Simulation summary

compound; symmetry; method; result
trigonal Mg2Pd3In; P-3m1, #164; DFT (r2SCAN); "L* (CIELAB colour) 81; redness (a*) 4; b* value 20; CIELAB chroma C* 20"
orthorhombic Li2GeSeS2; Cmc21, #36; r²SCAN shifted to the HSE06 gap; "refractive index for 589 nm light polarised parallel to the a-axis 2.25; refractive index nb at 589 nm 2.27; refractive index along the c axis at 589 nm 2.36"
triclinic CrMoTe4; P1, #1; r²SCAN+rVV10; "Cr-3d N(EF) per eV per Cr atom 0.24; Mo-4d N(EF) per eV per Mo atom 0.66; Te-5s N(EF) per eV per Te atom 0.010; Te-5p N(EF) per eV per Te atom 0.29"
monoclinic Cu3Ga3Te4Se2; C2, #5; r²SCAN+rVV10; "average Bader volume per Cu atom 16.3 Å^3; average Bader volume per Ga atom 16.9 Å^3; average Bader volume per Te atom 35.5 Å^3; average Bader volume per Se atom 29.4 Å^3"